DFT results

NaLiNi2O4 in P-1 | LDA+U+SOC (remark: doubtful: it includes the strain energy of another functional's geometry) | energy of mixing from NaNiO2 and LiNiO2 in the P21/c structure: 21.34 meV/atom